RbFeMo2O8 (P-3m1) / BLYP (remark: the highest polar mode's) / TO phonon at Γ 905 cm⁻¹
delafossite LaCuO2 / HSE06+D3 (remark: the highest polar mode's) / TO phonon at Γ 631 cm⁻¹
matlockite-type BiOCl / LDA (remark: the highest polar mode's) / TO phonon at Γ 477 cm⁻¹
AlN (F-43m) / vdW-DF-cx / TO phonon at Γ 651 cm⁻¹ [experiment: zone-centre TO phonon = 655 cm⁻¹ (zincblende)]
inverse spinel NiFe2O4 (Imma) / PBE+U (remark: the highest polar mode's) / TO phonon at Γ 636 cm⁻¹
β-Bi2Mo2O9 / BLYP (remark: the highest polar mode's) / TO phonon at Γ 888 cm⁻¹
zircon-type LuVO4 (I4_1/amd) / r²SCAN+D4 (remark: the highest polar mode's) / TO phonon at Γ 833 cm⁻¹
tetragonal Na3PS4 (P-42_1c) / HSEsol (remark: the highest polar mode's) / TO phonon at Γ 583 cm⁻¹
InTe-II / HSE06 / TO phonon at Γ 79.3 cm⁻¹
zinc-blende InAs (F-43m) / PBEsol / TO phonon at Γ 209 cm⁻¹ [experiment: zone-centre TO phonon = 6.57 THz (cubic)]
rock-salt RbI (Fm-3m) / HSEsol / TO phonon at Γ 74.3 cm⁻¹ [experiment: zone-centre TO phonon = 74.3 cm⁻¹ (single crystal, 298 K)]
cubic ZrO2 (Fm-3m) / SCAN / TO phonon at Γ 247 cm⁻¹ [experiment: zone-centre TO phonon = 354 cm⁻¹ (fluorite)]